Simulation summary

Calculations on the (111) surface of antifluorite Mg2Sn in Fm-3m (15.7 Å film) with DFT-LDA yield an ionization energy of 3.58 eV.
Calculations on a 2D form of AlGa2N3 in Fmm2 (layer count 3) with DFT-LDA yield an ionization energy of 5.82 eV.